First-principles data

1. LaTi2Ir2 [I4/mmm], neutral titanium vacancy (V_Ti), relative to the pure elements, supercell of 25 atoms: r2SCAN formation energy 2.98 eV